compound	space group	system	functional	remark	result
rhombohedral Pt₃Te₂	No. 155	(101̄1) face, slab thickness = 14.1 Å	HSE06 hybrid DFT	-	vacuum work function 4.62 eV
tetragonal MgLiLa₃Sr	No. 139	-	r2SCAN meta-GGA	-	V/N 36.1 Å3/atom
TiHf₂Se₆	-	neutral Hf_Ti center in a sheet, 36 atoms/cell	DFT (PBEsol)	-	CBM depth below vacuum 5.32 eV
orthorhombic Sn₂ZnAg₆	No. 71	(1 1 0) face, slab thickness = 8.5 Å	DFT (PBEsol)	-	surface energy γ 0.54 J/m^2
orthorhombic AlIn₆Mg₅	No. 71	(0 0 1) face, slab thickness = 20.4 Å	DFT (PBEsol)	-	electronic DOS in a window of about ±0.2 eV centered on the Fermi energy 0.421 states/eV per atom
cubic Al₈RhNi₃	No. 221	-	HSE06 hybrid DFT	doubtful: it includes the strain energy of another functional's geometry	E_f -0.56 eV atom⁻¹
hexagonal AuSrAs	No. 194	S_As center, 1 of 8 replaced	DFT-LDA	doubtful: it includes the strain energy of another functional's geometry	energy of substitution 0.05 eV
tetragonal InRh₄Mg₅	No. 123	-	DFT (PBEsol)	-	E_f -0.36 eV atom⁻¹
orthorhombic SnLi₄O₄	No. 63	-	DFT-LDA	doubtful: it includes the strain energy of another functional's geometry	E_f -2.09 eV atom⁻¹
rhombohedral AlPtBa₂	No. 160	(112̄0) face, slab thickness = 8.9 Å	DFT-LDA	-	electronic DOS in a window of about ±0.2 eV centered on the Fermi energy 0.850 states/eV per atom
PtAl3	Pnma	(100) surface, 6.8 Å film	HSE06 hybrid DFT	doubtful: it includes the strain energy of another functional's geometry	surface energy γ 1.38 J/m^2
tetragonal Pd₄Ti	No. 87	(0 0 1) face, slab thickness = 7.7 Å	r2SCAN meta-GGA	-	surface energy γ 1.78 J/m^2
PtNi7Ge5Si3	Pm	Cu substituting for Ni (site 2 of 7), 1 in 14	DFT (PBEsol)	-	electronic DOS in a window of about ±0.4 eV centered on the Fermi energy 0.313 states/eV per atom
monoclinic CdAg₂GeTe₂S₂	No. 5	-	r2SCAN meta-GGA	-	V/N 27.4 Å3/atom
Au7CdInGa2	C2	-	HSE06 hybrid DFT	-	calculated E_g 0.00 eV
tetragonal Zr₄MgN₅	No. 87	C_N center (next to 2 Mg and 4 Zr), 1 of 15 replaced	DFT (PBEsol)	-	electronic DOS in a window of about ±0.4 eV centered on the Fermi energy 0.222 states/eV per atom